CsCuFe2Br8 (space group C2/m) by r2SCAN+U+rVV10 => volume 32.1 Å³ per atom
monoclinic Br1 Cl1 H2 Rb4 (space group P2/m) by HSE => calculated energy gap 4.40 eV
orthorhombic Co2 Y1 Zn3 (space group Imma) by r²SCAN => yttrium site moment -0.07 μB, cobalt site moment 1.49 μB
orthorhombic In2 Pd1 Pt2 Zn1 Zr3 (space group Amm2) by r²SCAN => intensity reflection coefficient at 450 nm 52 %, intensity reflection coefficient at 550 nm 55 %, intensity reflection coefficient at 633 nm 57 %, intensity reflection coefficient at 650 nm 57 %